First-principles data

DFT-HSE06 gives a neutral O vacancy in NaNiO6I (P312) (27-atom cell, from the pure elements) a formation energy of 1.88 eV.
r2SCAN+D3(BJ) gives LuBiO3 (Pnma, #62) a hole mass (harmonic mean over directions) of 1.571 m_e.
DFT-PBEsol gives Mg3Pt2Au (P4/mmm) a density of states within about 0.4 eV of the Fermi level of 0.257 states/eV per atom.
DFT-PBEsol predicts that a neutral Au antisite on the Pd site (AuPd) in Pd2Au5Zn (Pbam, #55) (32-atom cell, chemical potentials of the pure elements) has a formation energy of 0.42 eV.
rVV10 predicts that Ge3ZnO4 (Pm, #6) has a bulk modulus of 29 GPa.
DFT-HSE06 predicts that a substitutional Ta impurity at the Pt site (TaPt) (4-fold site) in Pt2Si (P31m, #157) (sublattice concentration 1/18) has a density of states within about 0.4 eV of the Fermi level of 0.239 states/eV per atom.
DFT-HSE06 predicts that the (100) surface of ScCoFeGe2 (I-4m2) (7.7 Å film) has a density of states within about 0.2 eV of the Fermi level of 0.270 states/eV per atom, a spin polarisation near the Fermi level of 23.15 % and a largest spin moment on one atom of 2.918 μB.
DFT-HSE06 gives an atomically thin sheet of ordered In0.5Ga0.5Se0.75Te0.25 a calculated widest gap near the Fermi level of 2.172 eV and a calculated gap between filled and empty levels of 2.172 eV.